Simulation summary

Task: estimate the r²SCAN+rVV10 result for bare Si(111), with adatoms and rest atoms (2×2) (surface unit cell of 1.53 nm²).
Answer: highest occupied state of the slab relative to the vacuum level -5.07 eV and CBM of the slab vs. vacuum -4.35 eV